Calculated properties

Calculations on BF on Ir(100) with rev-vdW-DF2 yield a shortest adsorbate-to-substrate B–Ir bond distance of 2.27 angstrom and a B–F bond distance in the adsorbate of 1.33 angstrom.